DFT results

At the transition-state theory on r²SCAN+rVV10 (no better than guessing on published processes) level, the initial uptake of PCl3 with no inhibitor on bare Si(100), with buckled dimers (p(2×2)) versus methylated amorphous SiO2 (a model of SiOCH), with 2.8 Si-CH3 and 1.4 OH per nm² (gas-phase precursor at a pressure of 10 Pa) (remark: this method missed its lab check on sticking probabilities; first steps on ideal surfaces, not a film's selectivity; one patch of a glass that a learned potential made; the slab may have a lower form; this approach missed its lab check on selectivity; uptake on bare Si may be too high) shows a log10 of the uptake rate on bare Si over that on SiOCH (400 °C) of 11.9, a log10 of the uptake rate on bare Si over that on SiOCH (500 °C) of 10.9 and a log10 of the uptake rate on bare Si over that on SiOCH (600 °C) of 10.1.